DFT results

| compound | space group | case | functional | result |
|---|---|---|---|---|
| Pr$_{12}$MgNi$_6$ (321) | Im$\bar{3}$, cubic | spin-unpolarized | r²SCAN | work function φ 2.9 eV |
| ZnInON | Pca21 | - | HSE06 | a-axis lattice thermal conductivity at 300 K (BTE, HSE06) 26.98 W/m·K; lattice contribution to the thermal conductivity along b at 300 K (Boltzmann transport, HSE06 hybrid functional) 24.86 W/m·K; lattice thermal cond. κ$_{latt}$ ∥ c (T = 300 K, HSE06, Boltzmann eq.) 29.81 W/m·K; phonon MFP at 50% of cumulative κ$_L$ at 300 K from the HSE06 Boltzmann transport equation 178.0 nm; average lattice thermal conductivity without isotope scattering at 300 K from the Boltzmann transport equation using HSE06 28.19 W/m·K; fraction of the scattering of heat-carrying phonons arising from four-phonon (4ph) processes in an HSE06 Boltzmann transport calculation at 300 K 6.9 % |